Calculated properties

Crystal	Space group	Case	Functional	Remark	Highest zone-center phonon [cm-1]
YMnAl₂	Cmcm	-	PET-OMat-S (machine-learned potential)	without LO-TO splitting	346
SrPb₂Br₅Cl	Cm	with the lattice vectors of CaPb₂Br₅Cl	r²SCAN	without LO-TO splitting	205
GaAl₂N₃	P4/nmm	+1.2% (110) biaxial strain	r²SCAN	without LO-TO splitting	807
Au₂In₂PdSb	R3m	-	PET-OMat-S (machine-learned potential)	without LO-TO splitting	152
ZnIn₃PTe₄	P1	-	HSE06	without LO-TO splitting	319
BaTe₃ (barium tritelluride)	P4̄2₁m	-	PBEsol	without LO-TO splitting	148
Pb₄CGe₃	P4̄m2	-3% (001) biaxial strain	rev-vdW-DF2	without LO-TO splitting	379
La₃SnO	Pm3̄m	+1.6% (001) biaxial strain, out-of-plane dimension fixed	r²SCAN	without LO-TO splitting	327
CdZn₃SnO₆	R3m	-	r²SCAN	without LO-TO splitting	619
BaSe3	P-421m	-	PBEsol	without LO-TO splitting	242
ordered Ir₃Si₀.₅Ge₀.₅	I4̄2m	under uniaxial strain of +2.25% in the [001] direction, other dimensions fixed	HSE06	without LO-TO splitting	384
TiS (titanium monosulfide)	P6₃/mmc	-0.8% (101̄0) biaxial strain	HISS	without LO-TO splitting	363